{"compound": "LuOI", "space_group": "Cmcm", "method": "r2SCAN+D4", "static dielectric constant": 7.7}
{"compound": "KIO3", "space_group": "Pna21", "method": "DFT-r2SCAN", "static dielectric constant": 8.3, "expt.": "KIO3 (P1): static permittivity 16.9 (at 2 MHz)"}